Calculated properties

Task: estimate the r2SCAN result for La$_{5}$Ag$_{2}$Sn (I4/mcm).
Answer: mean Bader charge (La) 1.01 e, mean Bader charge (Ag) -1.52 e and mean Bader charge (Sn) -2.00 e

Q: What does r2SCAN give for the Mössbauer signal from 119Sn nuclei in Li$_{2}$Mg$_{2}$RuPdSn$_{2}$ (P$\bar{4}$m2)?
A: The isomer shift against CaSnO3 or SnO2 (Sn) is 1.54 mm/s, the quadrupole splitting (Sn) is 0.66 mm/s, the field gradient Vzz (Sn) is -7.27 ×10²¹ V/m² and the field gradient's asymmetry (Sn) is 0.78.

Q: What does r2SCAN give for K$_{3}$SrPu$_{2}$O$_{9}$ (Cm)?
A: The electron density of states mass is 3.7 m_e, the effective density of conduction states at 300 K is 1.8e+20 per cm³, the distance to the next conduction band of its spin is 0.21 eV, the distance to the conduction bottom of the other spin is 0.17 eV, the hole mass is 16 m_e and the hole density of states mass is 10 m_e.

Q: What does r2SCAN give for Sc$_{4}$Pd$_{2}$CuAl (R$\bar{3}$m)?
A: The absorption of a small sphere in water (400 to 700 nm) is 24 μm²/μm³ and the absorption of a small sphere in water (700 to 1350 nm) is 9.4 μm²/μm³.